Simulation summary

Experiment gives CuGaTe2 (I-42d) a bulk modulus of 44 GPa (chalcopyrite). Calculations on chalcopyrite copper gallium telluride with PET-OMAD-S (machine-learned potential) yield a bulk modulus B of 53 GPa. With PET-OMat-S (machine-learned potential), we obtain for RuCuAl2 (P4/mmm) a bulk modulus B of 154 GPa. With PW91, we obtain for rock-salt niobium carbide (Fm-3m) (uniaxially strained by -0.75% along [001]) an average DOS within approximately ±0.2 eV of the Fermi level of 0.362 states/eV per atom and a Fermi-surface average of v<sub>F</sub> of 8.163 10⁵ m/s. With PET-OMat-S (machine-learned potential), we obtain for CaSn<sub>2</sub>Sb<sub>2</sub> (P-3m1) (remark: doubtful: the cell is unstable against strain in DFT) a single-crystal elastic constant C11 of 56.79 GPa, a single-crystal elastic constant C12 of 62.04 GPa, a single-crystal elastic constant C13 of 6.02 GPa, a single-crystal elastic constant C33 of 85.89 GPa and a single-crystal elastic constant C44 of 13.63 GPa.